| crystal | space group | case | theory | remark | result |
|---|---|---|---|---|---|
| MgScNi4 | F-43m | neutral Mg-on-Ni antisite, simulation box of 24 atoms | HSE | - | average DOS within approximately ±0.4 eV of the Fermi level 0.397 states/eV per atom |
| AgGaSTe | Cc | In at the Ga position, 1 in every 8 substituted | GGA-PBEsol | - | substitutional energy 0.21 eV |
| La6P3As2Bi | P-1 | neutral vacancy on the As sublattice, simulation box of 36 atoms | r²SCAN | - | mean outward relaxation of the nearest neighbours around the defect 0.147 Å; maximum atomic displacement in the host lattice 0.191 Å |
| Ti2Mn8AlGa | P-4m2 | - | vdW-DF2 | doubtful: it includes the strain energy of another functional's geometry | E_mix (ref. TiMn4Al and TiMn4Ga, both F-43m) -0.361 meV per atom |
| Rh2Co | - | thin film exposing the (0001) face, roughly 13 Å in thickness, corresponding to a {111} face of the cubic parent | MS-PBEl | - | average DOS within approximately ±0.2 eV of the Fermi level 1.238 states/eV per atom; spin polarisation in the vicinity of the Fermi level -6.81 %; maximum spin magnetic moment on a single atom 1.924 Bohr magnetons |
| CaMgAuAl(001) | C2/m | film thickness 22.7 Å | r²SCAN | - | work function φ 3.32 eV |
| Ir | I4/mmm | - | r²SCAN | - | unit-cell parameter a 2.720 Å; unit-cell parameter c 3.841 Å |
| Ba2Cu3Se2O2(100) | I4/mmm | film thickness 6.0 Å | r²SCAN | doubtful | average DOS within approximately ±0.2 eV of the Fermi level 0.233 states/eV per atom |
| Ba2Au3Sn4Ge | P-4m2 | neutral Ge-on-Sn antisite (site 1 of 3), 30-atom cell, from the pure elements | GGA-PBEsol | - | E_form 0.37 eV |
| Ca2NiZn7 | P-4m2 | - | r²SCAN | doubtful | average DOS within approximately ±0.4 eV of the Fermi level 0.433 states/eV per atom |
| Zr2NiS4 | Cm | neutral Ni-on-S antisite (site 2 of 4), simulation box of 35 atoms | WC | - | theoretical HOMO-LUMO energy gap ΔE_HL 0.102 eV |
| cubic CaSiO3 perovskite | Pm-3m | Ti at the Ca position, 1 in every 8 substituted | r²SCAN | - | total spin magnetic moment of the cell 2 Bohr magnetons; maximum spin magnetic moment on a single atom 1.705 Bohr magnetons |